Relaxed structures from a DFT study of these cases:
- an O vacancy with added H near the interface of amorphous HfO2 on amorphous InGaZnO4
- an O vacancy near the interface of amorphous HfO2 on amorphous InGaZnO4

They can include metastable forms and reference structures, such as a clean host or a free molecule. Learned potentials proposed many of the starting structures, and made any amorphous part.

A periodic cell (Ga20HHf40In20O159Zn20, net moment 1 μB), relaxed in r2SCAN:
260
Lattice="11 0 0 0 11 0 0 0 26.3517" pbc="T T T"
O 7.802 0.973 0.038
O 6.042 8.309 0.092
In 1.75 9.278 0.224
O 4.506 5.507 0.346
O 5.167 10.966 0.446
O 3.407 8.122 0.64
Ga 0.907 4.32 0.74
In 9.378 2.167 0.835
O 10.43 5.557 0.873
Zn 5.275 1.926 0.981
O 0.316 7.906 1.133
O 7.613 9.722 1.523
Zn 6.977 7.431 1.591
O 7.206 5.363 1.71
In 4.778 9.42 1.788
In 9.692 9.566 1.837
O 0.726 10.294 1.812
In 1.887 1.026 1.865
In 3.583 6.238 2.005
Zn 7.241 0.517 2.1
O 1.102 3.05 2.141
O 3.734 1.985 2.213
Ga 9.03 5.498 2.245
O 8.819 7.443 2.239
O 6.669 2.389 2.313
Ga 0.876 6.576 2.317
O 9.249 0.846 2.601
O 9.292 3.628 2.611
O 5.259 7.557 2.701
O 3.134 10.315 2.82
Zn 6.185 4.174 2.949
Zn 3.053 3.358 3.316
O 1.74 7.864 3.404
O 5.825 10.722 3.381
O 4.442 4.797 3.493
O 10.544 5.931 3.549
Ga 1.462 9.722 3.645
Zn 4.206 0.715 3.739
Zn 8.137 2.47 3.81
In 0.103 3.883 3.849
O 10.332 9.376 3.921
H 2.414 7.489 4.045
O 1.196 0.676 4.068
O 7.726 6.016 4.469
In 9.189 7.616 4.471
In 10.147 0.454 4.604
O 1.971 4.105 4.703
In 5.775 7.254 4.686
O 7.32 8.664 4.942
Ga 6.837 10.39 4.864
O 6.737 3.355 4.951
O 3.548 6.978 4.973
O 8.12 0.752 5.198
O 10.182 2.673 5.223
O 3.696 1.758 5.279
O 2.049 9.519 5.498
In 3.627 4.967 5.619
Ga 7.268 4.879 5.838
Zn 5.381 2.232 6.006
In 1.989 0.692 6.119
O 5.641 5.739 6.238
O 5.933 0.155 6.297
Ga 3.013 8.149 6.29
O 9.944 7.565 6.443
O 10.931 10.827 6.496
O 4.791 8.545 6.743
Zn 0.362 8.88 6.805
Ga 10.615 3.125 6.972
Ga 7.704 1.062 7.075
O 0.053 4.841 7.441
O 8.306 4.965 7.362
O 1.819 7.525 7.51
Ga 4.882 10.228 7.499
O 0.981 1.993 7.632
O 3.273 4.588 7.617
Ga 9.73 6.173 7.59
O 6.422 2.338 7.65
Zn 5.604 7.023 7.735
O 3.136 10.789 7.725
O 9.159 2.239 7.769
O 8.433 10.652 8.021
Zn 1.707 5.674 8.15
In 10.358 0.467 8.459
O 7.239 7.32 8.694
O 0.571 9.623 8.848
In 7.762 3.548 8.909
O 5.758 10.495 9.06
Zn 1.994 2.339 9.2
Ga 4.186 4.6 9.299
O 4.523 6.518 9.258
O 10.262 6.734 9.329
In 7.567 9.257 9.266
Ga 2.36 10.062 9.276
Zn 5.468 1.468 9.441
O 3.908 2.733 9.569
O 6.075 4.537 10.029
O 3.641 8.975 10.005
O 2.414 5.45 10.14
Ga 10.896 8.393 10.078
O 2.135 0.526 10.314
O 7.149 2.03 10.252
O 10.05 0.996 10.434
Ga 3.161 7.207 10.544
O 9.012 4.024 10.568
In 6.336 6.653 10.562
O 9.27 9.086 10.612
Ga 9.629 5.742 10.777
O 1.311 2.816 10.977
O 1.396 7.957 11.075
O 6.481 8.823 11.093
Ga 4.919 9.902 11.112
O 5.066 0.728 11.329
In 8.239 0.678 11.345
Zn 0.613 0.639 11.567
In 3.379 1.877 11.596
O 8.184 6.478 11.63
Zn 6.746 3.38 11.702
Ga 1.704 4.465 11.667
O 10.991 5.261 11.915
O 4.546 6.792 11.891
O 3.491 3.953 12.162
In 9.856 3.246 12.408
In 8.577 8.48 12.558
O 0.272 9.976 12.569
O 4.226 9.454 12.785
O 7.908 2.194 12.879
Ga 4.468 5.266 12.887
Ga 1.049 8.351 12.965
O 8.063 10.535 13.034
O 10.759 1.583 13.211
O 6.191 4.564 13.155
O 2.634 1.036 13.342
O 2.004 6.709 13.44
O 10.383 7.517 13.381
Zn 5.51 8.275 13.471
O 1.166 3.945 13.602
Zn 7.767 5.821 13.72
O 7.21 7.651 13.851
Zn 10.243 10.741 13.944
O 9.378 4.611 13.982
Hf 0.205 5.747 14.128
Zn 3.269 10.342 14.156
Hf 1.408 2.145 14.46
Hf 7.412 0.983 14.614
O 4.253 5.528 14.722
O 1.846 8.871 14.739
O 5.646 2.265 15.046
Hf 2.984 7.143 15.258
O 4.703 8.228 15.31
Hf 5.672 4.244 15.379
O 8.954 10.886 15.396
O 0.66 0.324 15.526
O 8.421 2.363 15.721
O 7.336 5.226 15.701
O 6.084 10.839 15.716
O 2.867 2.625 15.845
O 1.638 5.673 15.822
O 0.075 2.795 15.936
O 10.188 6.024 15.92
O 3.346 10.74 16.064
Hf 9.193 4.267 16.188
Hf 4.517 1.274 16.507
Hf 9.991 1.153 16.575
Hf 1.304 9.742 16.703
Hf 5.838 9.043 16.757
O 7.518 8.055 16.915
O 2.405 7.856 17.133
O 10.808 8.262 17.128
O 5.37 4.248 17.312
Hf 0.605 6.414 17.443
Hf 1.764 3.345 17.478
O 10.89 4.339 17.647
O 10.469 10.601 17.832
O 5.092 7.393 17.886
O 5.845 1.448 18.028
O 8.314 4.597 17.962
Hf 6.756 6.099 18.105
Hf 9.042 8.75 18.127
O 9.328 1.978 18.312
O 3.464 2.26 18.259
O 2.246 10.255 18.348
O 2.121 5.133 18.547
O 5.104 9.9 18.523
O 7.958 10.396 18.566
O 1.018 1.979 18.667
Hf 3.543 8.482 18.989
Hf 5.224 3.201 19.125
O 8.127 7.162 19.17
Hf 9.834 3.779 19.298
O 10.597 6.103 19.318
Hf 9.656 0.422 19.645
Hf 6.305 0.231 19.739
Hf 2.543 0.828 19.669
O 5.841 5.278 19.662
O 1.663 7.749 19.679
O 9.981 8.884 19.973
O 6.84 2.475 20.151
O 4.547 1.241 20.367
Hf 1.399 5.745 20.368
O 8.639 4.768 20.539
O 0.495 0.155 20.612
O 4.268 7.575 20.636
O 2.979 9.899 20.61
O 4.154 3.805 20.747
O 0.432 4.015 20.733
O 9.664 2.208 20.787
O 8.103 0.147 20.931
Hf 9.273 6.681 20.887
Hf 0.794 9.099 21.035
O 2.257 1.974 21.384
O 5.978 9.896 21.443
Hf 4.703 5.687 21.541
Hf 7.564 3.493 21.722
O 0.175 6.994 21.752
O 7.906 7.794 21.842
Hf 0.37 2.229 21.879
O 2.57 5.905 21.976
O 6.54 5.167 22.245
Hf 4.174 9.188 22.229
Hf 4.125 2.294 22.276
Hf 7.891 9.744 22.388
O 2.082 8.651 22.602
O 10.07 9.521 22.562
O 3.995 0.19 22.83
O 6.163 2.364 22.842
O 8.993 5.606 22.871
O 4.176 4.242 23.148
O 5.086 7.346 23.07
O 8.691 2.893 23.302
Hf 1.544 6.917 23.442
O 0.601 0.79 23.452
Hf 7.3 6.669 23.544
O 0.382 3.369 23.551
O 8.505 0.076 24.002
O 7.276 8.699 24.117
O 3.263 2.119 24.294
Hf 9.682 4.413 24.394
Hf 10.387 10.385 24.367
O 6.104 0.234 24.529
O 3.967 9.215 24.503
Hf 7.277 1.937 24.56
O 0.116 5.995 24.615
O 2.972 6.26 24.696
Hf 4.117 0.198 24.846
O 5.949 5.777 24.825
O 0.61 8.604 24.88
Hf 1.171 2.029 25.007
Hf 4.005 4.219 25.1
Hf 4.608 7.344 25.233
O 8.538 6.277 25.273
O 5.576 2.946 25.68
O 8.239 3.531 25.679
Hf 7.233 9.958 25.789
O 10.755 0.787 25.91
Hf 10.187 7.262 25.891
O 9.305 9.214 25.918
O 10.763 3.29 26.004
O 2.258 3.683 26.008
O 2.367 0.362 26.095
Zn 6.81 4.777 26.264

A periodic cell (Ga20HHf40In20O159Zn20, charge +3), relaxed in r2SCAN:
260
Lattice="11 0 0 0 11 0 0 0 26.3517" pbc="T T T"
In 1.86 9.398 0.02
O 6.049 8.36 0.138
O 5.296 0.018 0.497
O 4.252 5.571 0.458
Ga 0.882 4.218 0.676
O 3.382 8.134 0.826
Zn 5.329 1.949 0.983
In 8.919 2.565 0.993
O 0.073 5.811 0.963
O 0.068 8.324 1.037
In 9.978 10.223 1.297
O 7.908 9.716 1.46
Zn 7.226 7.777 1.637
In 4.8 9.497 1.781
O 1.048 10.367 1.84
O 7.006 5.392 1.863
Zn 7.316 0.465 2.048
In 2.058 1.146 1.952
O 6.929 2.444 2.16
O 1.268 3.233 2.238
In 3.836 6.508 2.23
O 3.917 2.035 2.363
Ga 0.068 7.059 2.378
O 8.982 7.261 2.356
O 9.365 0.977 2.56
O 9.29 3.834 2.778
O 5.511 7.749 2.801
Zn 6.052 4.009 2.931
Ga 8.553 5.534 2.878
O 1.835 7.532 3.043
O 3.318 10.272 3.035
Zn 3.063 3.41 3.379
O 5.991 10.816 3.365
O 4.425 4.844 3.505
Ga 1.573 9.688 3.589
O 10.555 9.351 3.847
Zn 4.334 0.715 3.859
In 0.172 4.056 3.911
O 10.583 6.079 3.899
H 1.985 7.173 3.937
Zn 8.301 2.494 4.014
O 1.311 0.73 4.082
In 10.274 0.419 4.546
O 7.829 6.048 4.573
In 9.303 7.799 4.639
O 2.016 4.149 4.804
In 5.83 7.381 4.809
O 6.744 3.38 4.909
O 3.634 6.974 4.876
Ga 6.956 10.454 4.857
O 7.434 8.73 4.995
O 8.255 0.771 5.21
O 10.213 2.727 5.183
O 3.748 1.789 5.34
O 2.018 9.401 5.413
In 3.671 5.021 5.667
Ga 7.275 4.854 5.895
In 2.032 0.691 6.118
Zn 5.402 2.233 6.091
O 5.694 5.772 6.241
Ga 3.064 8.12 6.202
O 5.995 0.172 6.263
O 0.004 10.821 6.47
O 9.95 7.639 6.598
O 4.868 8.521 6.651
Zn 0.463 8.86 6.85
Ga 10.663 3.124 6.959
Ga 7.784 1.061 7.106
O 0.089 4.844 7.429
O 8.347 4.939 7.376
O 1.921 7.463 7.444
Ga 4.942 10.207 7.447
O 1.04 1.998 7.595
O 6.521 2.368 7.619
O 3.346 4.567 7.629
Ga 9.763 6.163 7.639
O 3.163 10.666 7.635
O 9.229 2.227 7.767
Zn 5.61 7.021 7.786
O 8.492 10.623 7.997
Zn 1.754 5.641 8.175
In 10.424 0.435 8.439
O 7.269 7.301 8.686
O 0.623 9.572 8.822
In 7.822 3.525 8.946
O 5.812 10.493 8.99
Zn 2.032 2.324 9.187
Ga 4.228 4.567 9.336
O 4.556 6.484 9.278
In 7.601 9.241 9.252
Ga 2.413 10.02 9.255
O 10.306 6.713 9.359
Zn 5.505 1.427 9.474
O 3.961 2.696 9.544
O 6.121 4.506 10.038
O 3.694 8.941 9.977
O 2.438 5.426 10.131
Ga 10.921 8.39 10.097
O 2.163 0.504 10.247
O 7.202 1.974 10.233
O 10.122 0.956 10.394
O 9.051 4.006 10.579
In 6.365 6.637 10.583
Ga 3.184 7.185 10.561
O 9.288 9.084 10.594
Ga 9.656 5.73 10.803
O 1.368 2.787 10.956
O 1.433 7.95 11.068
O 6.5 8.813 11.056
Ga 4.933 9.862 11.138
O 5.069 0.687 11.312
In 8.34 0.678 11.353
Zn 0.669 0.608 11.565
In 3.396 1.856 11.587
O 8.205 6.474 11.623
Zn 6.768 3.355 11.71
Ga 1.721 4.435 11.674
O 0.014 5.233 11.921
O 4.566 6.771 11.891
O 3.522 3.936 12.129
In 9.866 3.247 12.449
O 0.26 9.936 12.538
In 8.595 8.469 12.557
O 4.221 9.412 12.782
O 7.92 2.182 12.863
Ga 4.481 5.244 12.89
Ga 1.055 8.321 12.966
O 8.059 10.517 13.001
O 10.752 1.546 13.168
O 6.205 4.551 13.156
O 2.599 0.984 13.289
O 2.006 6.667 13.432
O 10.388 7.484 13.364
Zn 5.508 8.249 13.492
O 1.162 3.902 13.585
Zn 7.764 5.816 13.751
O 7.216 7.641 13.833
Zn 10.252 10.712 13.934
O 9.366 4.604 13.988
Hf 0.205 5.716 14.135
Zn 3.257 10.309 14.143
Hf 1.402 2.099 14.447
Hf 7.397 0.958 14.6
O 4.246 5.493 14.718
O 1.837 8.836 14.721
O 5.628 2.239 15.026
Hf 2.975 7.101 15.253
O 4.685 8.198 15.305
Hf 5.665 4.213 15.375
O 8.941 10.868 15.37
O 0.636 0.294 15.498
O 8.399 2.346 15.704
O 7.317 5.213 15.719
O 6.066 10.817 15.698
O 2.851 2.592 15.818
O 1.62 5.632 15.822
O 0.061 2.775 15.905
O 10.17 5.996 15.92
O 3.321 10.716 16.041
Hf 9.167 4.246 16.202
Hf 4.49 1.247 16.481
Hf 9.97 1.139 16.558
Hf 5.817 9.028 16.742
Hf 1.27 9.704 16.672
O 7.483 8.016 16.88
O 2.381 7.822 17.116
O 10.786 8.234 17.101
O 5.343 4.243 17.309
Hf 1.723 3.316 17.448
Hf 0.578 6.385 17.438
O 10.846 4.296 17.648
O 10.422 10.571 17.81
O 5.058 7.373 17.881
O 5.812 1.447 18.012
O 8.275 4.573 17.984
Hf 6.707 6.068 18.088
Hf 9.003 8.728 18.072
O 3.424 2.239 18.236
O 9.29 1.969 18.289
O 2.206 10.209 18.319
O 2.08 5.089 18.542
O 5.053 9.89 18.492
O 7.908 10.364 18.522
O 0.979 1.921 18.611
Hf 3.508 8.448 18.945
Hf 5.167 3.187 19.107
O 8.075 7.144 19.14
Hf 9.772 3.776 19.307
O 10.549 6.049 19.308
Hf 9.611 0.416 19.604
Hf 2.49 0.802 19.619
O 1.632 7.696 19.645
Hf 6.255 0.22 19.684
O 5.799 5.243 19.674
O 9.939 8.774 19.927
O 6.787 2.493 20.143
O 4.495 1.227 20.356
Hf 1.342 5.697 20.352
O 0.439 0.103 20.577
O 8.615 4.784 20.601
O 4.242 7.556 20.632
O 2.934 9.868 20.565
O 4.079 3.798 20.744
O 9.633 2.175 20.766
O 0.392 3.976 20.755
Hf 9.216 6.734 20.842
O 8.048 0.123 20.875
Hf 0.755 9.053 20.971
O 2.191 1.919 21.352
O 5.914 9.88 21.382
Hf 4.609 5.66 21.508
Hf 7.439 3.544 21.704
O 0.126 6.95 21.733
O 7.782 7.755 21.83
Hf 0.313 2.205 21.872
O 2.525 5.883 21.959
Hf 4.105 9.176 22.146
Hf 4.032 2.276 22.247
O 6.417 5.21 22.296
Hf 7.785 9.728 22.312
O 10.004 9.418 22.444
O 2.045 8.631 22.566
O 6.072 2.352 22.827
O 3.982 0.115 22.869
O 8.861 5.632 22.968
O 4.104 4.226 23.177
O 4.939 7.473 23.195
O 8.581 2.902 23.266
O 0.536 0.757 23.444
Hf 1.488 6.896 23.408
O 0.255 3.293 23.61
Hf 7.176 6.7 23.562
O 8.471 0.073 23.89
O 7.173 8.711 24.07
O 3.085 2.062 24.178
Hf 10.328 10.284 24.198
Hf 9.62 4.381 24.329
O 6.092 0.187 24.496
Hf 7.2 1.928 24.506
O 0.046 5.925 24.568
O 2.899 6.278 24.713
O 0.618 8.517 24.8
Hf 4.121 0.318 24.861
O 5.819 5.803 24.927
O 3.643 9.331 24.899
Hf 1.111 1.907 25.042
Hf 3.969 4.244 25.122
Hf 4.462 7.384 25.343
O 8.483 6.327 25.419
O 5.388 2.756 25.585
O 8.076 3.628 25.646
O 9.24 9.159 25.66
Hf 7.249 9.951 25.709
Hf 10.22 7.276 25.832
O 10.899 0.375 25.936
O 2.197 3.606 25.95
O 2.478 0.592 26.226
O 10.619 3.144 26.16
O 7.899 0.97 26.322
Zn 6.994 5.163 26.316

A periodic cell (Ga20HHf40In20O159Zn20, charge +1), relaxed in r2SCAN:
260
Lattice="11 0 0 0 11 0 0 0 26.3517" pbc="T T T"
O 7.799 0.974 0.048
O 6.04 8.315 0.103
In 1.747 9.288 0.225
O 4.515 5.506 0.357
O 5.171 10.973 0.458
Ga 0.908 4.317 0.729
O 3.401 8.13 0.651
In 9.38 2.161 0.826
O 10.47 5.573 0.906
Zn 5.277 1.93 0.976
O 0.301 7.931 1.148
O 7.623 9.72 1.533
Zn 6.977 7.426 1.586
O 7.21 5.36 1.713
In 4.778 9.423 1.79
In 9.698 9.559 1.838
O 0.728 10.309 1.829
In 1.9 1.031 1.858
In 3.568 6.251 1.993
Zn 7.235 0.517 2.093
O 1.121 3.065 2.147
O 3.738 1.996 2.219
Ga 9.033 5.497 2.25
O 6.658 2.39 2.327
Ga 0.859 6.593 2.328
O 8.813 7.434 2.26
O 9.239 0.871 2.619
O 9.298 3.634 2.614
O 5.257 7.558 2.703
O 3.14 10.327 2.829
Zn 6.177 4.176 2.938
Zn 3.036 3.403 3.264
O 1.716 7.878 3.425
O 5.828 10.728 3.39
O 4.447 4.804 3.512
O 10.543 5.931 3.571
Ga 1.47 9.738 3.648
Zn 4.212 0.735 3.739
Zn 8.134 2.465 3.796
In 0.103 3.885 3.849
O 10.313 9.383 3.929
H 2.403 7.499 4.047
O 1.199 0.685 4.082
O 7.717 6.01 4.483
In 9.179 7.616 4.474
In 10.148 0.458 4.603
O 1.974 4.091 4.705
In 5.771 7.234 4.677
Ga 6.84 10.381 4.866
O 6.746 3.34 4.966
O 3.551 6.983 4.971
O 7.304 8.651 4.953
O 8.126 0.737 5.211
O 10.185 2.676 5.225
O 3.711 1.744 5.305
O 2.054 9.527 5.505
In 3.613 4.973 5.611
Ga 7.261 4.869 5.847
Zn 5.399 2.21 6.007
In 1.995 0.691 6.122
O 5.631 5.728 6.239
O 5.943 0.143 6.306
Ga 3.012 8.151 6.288
O 9.934 7.56 6.446
O 10.932 10.823 6.495
O 4.785 8.542 6.752
Zn 0.36 8.873 6.797
Ga 10.615 3.119 6.973
Ga 7.706 1.046 7.081
O 0.048 4.835 7.443
O 8.304 4.954 7.366
O 1.811 7.513 7.492
Ga 4.881 10.223 7.503
O 0.987 1.991 7.624
O 3.273 4.586 7.605
Ga 9.726 6.168 7.591
O 6.431 2.329 7.654
Zn 5.598 7.017 7.732
O 3.138 10.787 7.729
O 9.163 2.228 7.769
O 8.435 10.642 8.031
Zn 1.704 5.67 8.151
In 10.364 0.454 8.452
O 7.234 7.313 8.686
O 0.573 9.613 8.838
In 7.769 3.532 8.914
O 5.764 10.495 9.057
Zn 1.995 2.335 9.196
Ga 4.186 4.596 9.292
O 4.521 6.508 9.251
O 10.253 6.734 9.325
In 7.56 9.247 9.262
Ga 2.358 10.058 9.278
Zn 5.47 1.465 9.451
O 3.91 2.733 9.558
O 6.082 4.529 10.011
O 3.642 8.969 9.996
O 2.407 5.45 10.126
Ga 10.89 8.394 10.076
O 2.127 0.527 10.303
O 7.158 2.014 10.256
O 10.069 0.986 10.418
Ga 3.159 7.203 10.54
O 9.009 4.022 10.568
In 6.331 6.647 10.561
O 9.264 9.091 10.6
Ga 9.623 5.743 10.776
O 1.316 2.821 10.965
O 1.393 7.958 11.063
O 6.475 8.818 11.078
Ga 4.916 9.897 11.113
O 5.046 0.726 11.317
In 8.279 0.698 11.359
Zn 0.622 0.636 11.573
In 3.371 1.884 11.594
O 8.179 6.486 11.618
Zn 6.76 3.384 11.701
Ga 1.7 4.469 11.662
O 10.988 5.263 11.906
O 4.541 6.788 11.877
O 3.487 3.96 12.151
In 9.869 3.262 12.425
In 8.579 8.487 12.556
O 0.252 9.964 12.554
O 4.225 9.451 12.783
O 7.921 2.207 12.876
Ga 4.465 5.27 12.886
Ga 1.047 8.348 12.961
O 8.024 10.535 13.011
O 6.189 4.571 13.141
O 10.757 1.577 13.194
O 2.616 1.029 13.326
O 2.003 6.706 13.428
O 10.378 7.515 13.37
Zn 5.515 8.291 13.485
O 1.149 3.939 13.592
Zn 7.761 5.826 13.729
O 7.212 7.656 13.844
O 9.374 4.622 13.98
Zn 10.273 10.735 13.96
Hf 0.203 5.752 14.132
Zn 3.267 10.343 14.154
Hf 1.406 2.143 14.464
Hf 7.405 0.981 14.609
O 4.253 5.532 14.717
O 1.842 8.871 14.728
O 5.641 2.265 15.038
Hf 2.983 7.148 15.254
O 4.703 8.232 15.312
Hf 5.667 4.243 15.38
O 8.953 10.884 15.375
O 0.654 0.321 15.516
O 8.411 2.361 15.719
O 7.333 5.223 15.697
O 6.083 10.839 15.714
O 2.861 2.627 15.839
O 1.635 5.679 15.813
O 0.064 2.791 15.927
O 10.185 6.023 15.92
O 3.339 10.745 16.059
Hf 9.189 4.266 16.191
Hf 4.518 1.272 16.506
Hf 9.98 1.152 16.571
Hf 1.302 9.741 16.706
Hf 5.841 9.042 16.764
O 7.52 8.053 16.916
O 2.404 7.858 17.127
O 10.809 8.261 17.128
O 5.365 4.246 17.31
Hf 0.605 6.413 17.442
Hf 1.764 3.343 17.482
O 10.89 4.337 17.642
O 10.469 10.601 17.827
O 5.092 7.394 17.887
O 5.844 1.447 18.026
O 8.313 4.6 17.963
Hf 6.757 6.1 18.109
Hf 9.043 8.748 18.129
O 9.328 1.981 18.307
O 3.463 2.257 18.255
O 2.245 10.254 18.348
O 2.122 5.131 18.543
O 5.103 9.901 18.524
O 7.96 10.396 18.564
O 1.018 1.979 18.671
Hf 3.545 8.48 18.99
Hf 5.222 3.198 19.124
O 8.127 7.162 19.173
Hf 9.836 3.783 19.299
O 10.599 6.097 19.319
Hf 9.657 0.425 19.642
Hf 6.306 0.232 19.738
Hf 2.544 0.827 19.67
O 5.843 5.274 19.663
O 1.666 7.746 19.677
O 9.984 8.875 19.975
O 6.839 2.472 20.149
O 4.546 1.241 20.367
Hf 1.402 5.742 20.368
O 8.643 4.771 20.545
O 0.492 0.153 20.614
O 4.272 7.575 20.639
O 2.978 9.897 20.611
O 4.155 3.805 20.748
O 0.436 4.013 20.734
O 9.663 2.21 20.783
O 8.107 0.144 20.93
Hf 9.276 6.688 20.887
Hf 0.798 9.097 21.035
O 2.258 1.971 21.386
O 5.978 9.899 21.446
Hf 4.707 5.686 21.54
Hf 7.562 3.492 21.716
O 0.18 6.992 21.753
O 7.904 7.796 21.845
Hf 0.37 2.228 21.875
O 2.574 5.902 21.977
O 6.544 5.169 22.249
Hf 4.175 9.188 22.228
Hf 4.125 2.294 22.275
Hf 7.888 9.745 22.389
O 2.084 8.648 22.605
O 10.068 9.52 22.569
O 3.996 0.191 22.833
O 6.164 2.361 22.846
O 8.999 5.618 22.878
O 4.181 4.242 23.15
O 5.087 7.349 23.075
O 8.692 2.895 23.295
Hf 1.551 6.912 23.439
O 0.602 0.789 23.457
Hf 7.303 6.67 23.546
O 0.383 3.368 23.552
O 8.504 0.081 24.008
O 7.277 8.699 24.125
O 3.263 2.119 24.299
Hf 9.685 4.413 24.384
Hf 10.387 10.386 24.365
O 6.106 0.232 24.537
O 3.966 9.218 24.511
Hf 7.281 1.935 24.554
O 0.126 5.991 24.623
O 2.978 6.259 24.704
Hf 4.12 0.2 24.845
O 5.953 5.781 24.83
O 0.613 8.607 24.886
Hf 1.173 2.031 25.002
Hf 4.011 4.224 25.1
Hf 4.611 7.349 25.23
O 8.547 6.276 25.288
O 5.582 2.951 25.683
O 8.245 3.528 25.677
Hf 7.238 9.957 25.792
O 10.76 0.791 25.92
Hf 10.196 7.264 25.887
O 9.307 9.214 25.921
O 10.762 3.295 26.007
O 2.264 3.683 26.013
O 2.371 0.363 26.104
Zn 6.816 4.774 26.261
